First-principles data

[r²SCAN-D4//ωB97X-D3(BJ)] exchange reaction MoF₆(g) + In(CH₃)₃(g) → Mo(CH₃)F₅(g) + In(CH₃)₂F(g) (remark: not checked against measurements): reaction enthalpy at 298 K = 17.3 kJ/mol
[HSE06 on r²SCAN geometries] amorphous indium zinc oxide with an atomic In:Zn ratio of 1:2, In atom (bonded to 4 O; 2.63 Å from the defect) at interstitial H (charge -1; as a hydroxyl; nearest metals Zn at 2.4 Å, Zn at 2.4 Å, In at 2.6 Å, In at 2.7 Å and Zn at 2.7 Å) (remark: such values missed their lab check, which had only other elements; a learned potential made the glass; it may ionize in a larger cell; metals trap two of the electrons, and in HSE06 such forms are almost never as stable as charge +1; includes a lasting rearrangement of the glass): quadrupole coupling C_Q of ¹¹⁵In = 301 MHz
[RPBE//r²SCAN+rVV10] OH-terminated amorphous SiO₂ (4.1 OH nm⁻²), reaction O-H* + O-Ti(OEt)3* → (O)2Ti(OEt)2* + EtOH (later ligand exchange; following O-H* + Ti(OEt)4 → O-Ti(OEt)3* + EtOH; the grafted Ti is bonded to one O of the surface), 1.45 nm² cell (remark: r2SCAN+rVV10 missed its lab check on barriers; may be largely strain; one patch of a glass that a learned potential made): activation barrier = 1.12 eV, reverse barrier (from the adsorbed products) = 0.55 eV, overall barrier (largest rise from any state to a later one, desorption included) = 1.12 eV
[HSE06 ΔSCF on r²SCAN geometries] amorphous mixed oxide of indium, gallium and zinc in the atomic proportions 1:4:1, Ga atom (neighbours O at 1.87, 1.88 and 1.90 Å; H at 1.59 Å; nearest metal In at 2.97 Å; 1.54 Å from the defect) at an O vacancy holding one H (charge -1; as H on metal; the missing O was bonded to 3 Ga; nearest metals Ga at 1.5 Å, Ga at 2.1 Å, Ga at 2.4 Å, Ga at 3.7 Å and Ga at 3.8 Å) (remark: not checked against measurements; a learned potential made the glass; metals trap two of the electrons, and in HSE06 such forms are almost never as stable as charge +1; without the cell's charged background, about 0.2 eV higher per unit of positive charge): core-level Ga 2p binding-energy shift (relative to its element's mean in the defect-free film) = -0.26 eV